Simulation summary

## splitting of a free IrHF$_2$ molecule into neutral IrHF and F fragments
B2GP-PLYP-D3(BJ)//ωB97X-D3(BJ) results
remark: not checked against measurements; a ground state's spin is unsure
bond dissociation energy (BDE) at 0 K: 4.72 eV

## the gas-phase dissociation SeEtCl → SeEt + Cl
ωB97M-V//ωB97X-D3(BJ) results
remark: not checked against measurements
bond dissociation energy (BDE) at 0 K: 2.67 eV

## splitting of a free CoFCl molecule into neutral CoCl and F fragments
PBE0-D3(BJ)//ωB97X-D3(BJ) results
remark: not checked against measurements
bond dissociation energy (BDE) at 0 K: 5.02 eV

## gas-phase dissociation MgCp(SMe) → Mg(SMe) + Cp
ωB97M-V//ωB97X-D3(BJ) results
remark: not checked against measurements
bond dissociation energy (BDE) at 0 K: 3.61 eV